DFT results

According to DFT-r2SCAN, the C interstitial (C_i) in orthorhombic Ba5Ga6O14 (space group Cmc2_1) has a change in the cell's net magnetic moment due to a single carbon interstitial of 0.00 μB.
At the DFT-r2SCAN level, the C interstitial (C_i) in rhombohedral Sc2MgO (space group R-3m) shows a change in the cell's net magnetic moment due to a single carbon interstitial of 0.00 μB.
According to DFT-r2SCAN, the C interstitial (C_i) in rhombohedral YHfN2 (space group R-3m) has a change in the cell's net magnetic moment due to a single carbon interstitial of 0.00 μB.